With vdW-DF-C09, we obtain for AgSnSb (P3m1) (remark: doubtful: it relaxed to a cell whose proportions differ from the given one's by over 8%) a theoretical bandgap energy of 0.0 eV.
With GGA-PBEsol, we obtain for Hf6RhIn2 (P-62m) a theoretical bandgap energy of 0.0 eV.
Calculations on Ta2Sn3S2Se8 (P3m1) with HSE06 yield a theoretical bandgap energy of 0.0 eV.
With r²SCAN, we obtain for Mg2Pb5S5Se2 (Cm) (uniaxially strained by -2% along [010]) a theoretical bandgap energy of 0.7 eV.
With HSE06, we obtain for Ru4CoIr7 (C2) a theoretical bandgap energy of 0.0 eV.
With r²SCAN, we obtain for Co2NiAl (P4/mmm) a theoretical bandgap energy of 0.0 eV.
Calculations on β-BeO with HSE06 yield a theoretical bandgap energy of 9.2 eV. Experiment gives BeO (P63mc) a band gap of 10.6 eV.
With HSE06@PBE, we obtain for SnGeSe2 (Pm) (+1.5% uniaxial strain along [010]) a theoretical bandgap energy of 1.2 eV.